A pair made of a substitutional N impurity at the O site and a substitutional N impurity at the O site in wurtzite zinc oxide (P63mc, hexagonal) (charge -1, spin 1/2, about Cs symmetry, nucleus: Zn with 2 N at 1.95 to 1.96 Å and 2 O at 2.01 Å, 1.95 Å from the atom with the most spin) was studied in DD-PBE0 on HSE06 geometries (remark: the isotropic part lacks core polarization), where its isotropic part of the zinc-67 hyperfine coupling equals -99.6 MHz and its ⁶⁷Zn anisotropic hyperfine constant b (A∥ = a + 2b) equals 10.6 MHz.